Computed values

In5As3S3 (Pmm2), under biaxial strain of +3.6% in the (010) plane / PBEsol / total energy per atom referenced to zero strain 16.00 meV/atom / half-trace of the in-plane stress tensor (compression negative) 2.558 GPa